{"formula": "amorphous gallium zinc oxide with an atomic Ga:Zn ratio of 1:2", "case": "Zn atom (bonded to 4 O; 3.87 Å from the defect) at an O vacancy (charge +2; the missing O was bonded to 1 Ga and 3 Zn; nearest metals Zn at 2.1 Å, Zn at 2.3 Å, Zn at 2.5 Å, Ga at 3.1 Å and Zn at 3.3 Å)", "xc": "HSE06 on r2SCAN geometries", "remark": "such values missed their lab check; a learned potential made the glass; includes a lasting rearrangement of the glass", "C_Q(⁶⁷Zn) [MHz]": 23.8}
{"formula": "amorphous In-Zn oxide (In:Zn = 1:3)", "case": "Zn atom (bonded to 4 O; 3.84 Å from the defect) at an O vacancy (charge 0; the missing O was bonded to 1 In and 3 Zn; nearest metals In at 1.7 Å, Zn at 1.8 Å, Zn at 2.1 Å, Zn at 2.5 Å and In at 3.3 Å)", "xc": "r2SCAN", "remark": "such values missed their lab check; a learned potential made the glass; it may ionize in a larger cell", "C_Q(⁶⁷Zn) [MHz]": 11.5, "asymmetry ηQ of the quadrupole coupling tensor": 0.86}
{"formula": "amorphous Ga-Zn oxide (Ga:Zn = 1:1)", "case": "Zn atom (bonded to 4 O; 2.86 Å from the defect) at interstitial H (charge +1; as a hydroxyl; nearest metals Zn at 2.2 Å, Zn at 2.5 Å, Ga at 2.7 Å, Zn at 2.7 Å and Ga at 2.8 Å)", "xc": "LAK on r2SCAN geometries", "remark": "such values missed their lab check; a learned potential made the glass; includes a lasting rearrangement of the glass", "C_Q(⁶⁷Zn) [MHz]": 18.7}
{"formula": "amorphous indium zinc oxide with an atomic In:Zn ratio of 1:2", "case": "Zn atom (bonded to 4 O; to 5 O without the defect; 3.47 Å from the defect) at interstitial H (charge -1; as a hydroxyl; nearest metals Zn at 2.3 Å, Zn at 2.4 Å, In at 2.8 Å, Zn at 3.0 Å and In at 3.0 Å)", "xc": "HSE06 on r2SCAN geometries", "remark": "such values missed their lab check; a learned potential made the glass; it may ionize in a larger cell; metals trap two of the electrons, and in HSE06 such forms are almost never as stable as charge +1; the sign means little, as η is near 1", "C_Q(⁶⁷Zn) [MHz]": 21.3}
{"formula": "amorphous Ga-Zn oxide (Ga:Zn = 1:5)", "case": "Zn atom (bonded to 4 O; 3.97 Å from the defect) at interstitial H (charge +1; as a hydroxyl; nearest metals Zn at 2.4 Å, Ga at 2.5 Å, Zn at 2.6 Å, Zn at 2.6 Å and Zn at 2.8 Å)", "xc": "r2SCAN", "remark": "such values missed their lab check; a learned potential made the glass; includes a lasting rearrangement of the glass", "C_Q(⁶⁷Zn) [MHz]": 27.5, "asymmetry ηQ of the quadrupole coupling tensor": 0.17}
{"formula": "amorphous In-Ga-Zn oxide (In:Ga:Zn = 2:1:3)", "case": "Zn atom (bonded to 4 O; 3.34 Å from the defect) at interstitial H (charge -1; as H on metal; nearest metals Zn at 1.7 Å, In at 1.8 Å, Zn at 2.7 Å, Zn at 2.8 Å and Zn at 3.0 Å)", "xc": "LAK on r2SCAN geometries", "remark": "such values missed their lab check; a learned potential made the glass; usually not the lowest form at this charge; includes a lasting rearrangement of the glass", "C_Q(⁶⁷Zn) [MHz]": -19.4}
{"formula": "amorphous In-Zn oxide (In:Zn = 1:5)", "case": "Zn atom (bonded to 4 O; 3.92 Å from the defect) at interstitial H (charge -1; as H on metal; nearest metals Zn at 1.7 Å, Zn at 1.8 Å, Zn at 2.2 Å, Zn at 2.7 Å and Zn at 2.7 Å)", "xc": "LAK on r2SCAN geometries", "remark": "such values missed their lab check; a learned potential made the glass; usually not the lowest form at this charge", "C_Q(⁶⁷Zn) [MHz]": 35.2}
{"formula": "amorphous In-Ga-Zn oxide (In:Ga:Zn = 1:3:6)", "case": "Zn atom (bonded to 3 O; to 4 O without the defect; 1.36 Å from the defect) at an O vacancy with one H 4.2 Å away (charge -1; as H on metal; the missing O was bonded to 1 Ga and 3 Zn; the metals nearest to the vacant site are Zn at 1.4 Å, Zn at 1.4 Å, Zn at 1.6 Å, Zn at 3.4 Å and Zn at 3.4 Å)", "xc": "HSE06 on r2SCAN geometries", "remark": "such values missed their lab check; a learned potential made the glass; metals trap two of the electrons, and in HSE06 such forms are almost never as stable as charge +1", "C_Q(⁶⁷Zn) [MHz]": 13.0}
{"formula": "amorphous mixed oxide of indium, gallium and zinc in the atomic proportions 2:1:2", "case": "Zn atom (bonded to 4 O at 1.89 to 1.99 Å), pristine structure from quench run 7", "xc": "HSE06 on r2SCAN geometries", "remark": "such values missed their lab check; a learned potential made the glass", "C_Q(⁶⁷Zn) [MHz]": -16.4}